According to r2SCAN, Ag2Mn2AlS6 (#12) has a Fermi-level density of states of 0.19 per eV per atom. At the r2SCAN+rVV10 level, CsAmTe2 (#166) shows a Fermi-level density of states of 0.76 per eV per atom. According to r2SCAN, Ba2CaAuO6 (#225) has a Fermi-level density of states of 0.84 per eV per atom. According to r2SCAN, Zr2CuN (#63) has a Fermi-level density of states of 0.34 per eV per atom. At the r2SCAN level, Ba3Al3Si2 (Cmcm) shows a Fermi-level density of states of 0.32 per eV per atom. At the r2SCAN level, Ca2Cu4AlGe3 (P-4m2) shows a Fermi-level density of states of 0.36 per eV per atom. According to r2SCAN, Zr6MnGe2 (#189) has a Fermi-level density of states of 0.87 per eV per atom. According to r2SCAN, NaEuPd4 (#216) has a Fermi-level density of states of 1.07 per eV per atom. According to r2SCAN, Y3Ag2In3 (#189) has a Fermi-level density of states of 0.55 per eV per atom. At the r2SCAN level, Y2CuZn2 (#71) shows a Fermi-level density of states of 0.80 per eV per atom. According to r2SCAN, V2WMn (#216) has a Fermi-level density of states of 0.56 per eV per atom. According to r2SCAN, Mn3Zn2N (#213) has a Fermi-level density of states of 0.45 per eV per atom. At the r2SCAN level, LaTaN2 (#166) shows a Fermi-level density of states of 0.36 per eV per atom. According to r2SCAN, Ag5In2Sn (#139) has a Fermi-level density of states of 0.29 per eV per atom. At the r2SCAN level, Ba2Pt5Si4 (#12) shows a Fermi-level density of states of 0.46 per eV per atom. According to r2SCAN, La2AuIn2 (#12) has a Fermi-level density of states of 0.73 per eV per atom.